First-principles data

| Formula | Space group | Case | Functional | Remark | Result |
|---|---|---|---|---|---|
| monoclinic IrRhPt10 | C2/m, monoclinic | - | optB86b-vdW | - | density of states within about 0.4 eV of the Fermi level 1.522 states/eV per atom |
| trigonal MgCd3Zn2Se6 | P3m1, trigonal | - | PET-MAD-S 1.6 (machine-learned potential) | - | bulk modulus 51 GPa |
| CaMg3AsSe2Cl | Immm | - | PBEsol | - | energy of formation -1.30 eV per atom |
| TaVPt2Al2 | P-4m2 | - | vdW-DF-C09 | - | lowest optical phonon at the zone centre (negative if imaginary) 114.5 cm⁻¹ |
| RuPt2Al4 | R-3m | +2% uniaxial strain along [0001] | HSE12s+SOC | - | density of states within about 0.2 eV of the Fermi level 0.212 states/eV per atom; energy relative to the unstrained cell 4.529 meV/atom; uniaxial stress, positive in tension 4.836 GPa |
| Sr2PdPt | R3m | - | vdW-DF-cx | - | density of states within about 0.2 eV of the Fermi level 0.716 states/eV per atom; mean Fermi velocity 2.299 10⁵ m/s |
| tetragonal Nb2Se | P4/nmm, tetragonal | - | rVV10 | - | density of states within about 0.2 eV of the Fermi level 0.661 states/eV per atom; shear modulus (Hill average) 40.70 GPa; Young's modulus (Hill average) 103.7 GPa; elastic constant C11 218.4 GPa; elastic constant C12 98.61 GPa; elastic constant C13 28.84 GPa |
| half-Heusler NbIrGe | - | - | AK13 | doubtful | hole mass (harmonic mean over directions) 0.405 m_e |
| rhombohedral Be3CdSeTe3 | R3m, rhombohedral | cell parameters taken from Be3ZnSeTe3 | HSE06 | - | computed smallest direct gap 1.866 eV |
| tetragonal VPt3Zn2 | P4/mmm, tetragonal | - | r²SCAN-L | - | energy of formation -0.55 eV per atom |
| InCl2I | C2/m | - | r²SCAN+D3(BJ) | - | volume 36.2 Å³ per atom |
| monoclinic In3GaS4Te2 | Cm, monoclinic | - | HSE06 | - | computed smallest direct gap 0.499 eV |
| trigonal Sr3SSe2 | P-3m1, trigonal | uniaxial [1-100] strain of +1% | HISS | - | computed band gap 3.50 eV |
| W2GaC | R3m | - | r²SCAN | - | lowest optical phonon at the zone centre (negative if imaginary) 88.21 cm⁻¹ |
| orthorhombic Ti3Ta2NbW3Al3 | Cmm2, orthorhombic | - | PET-OMAD-S (machine-learned potential) | - | transverse speed of sound in a polycrystal 2.631 km/s; elastic Debye temperature 346.3 K |
| K2Ag4BiAs | Pmm2 | - | optPBE-vdW | - | energy of formation -0.16 eV per atom |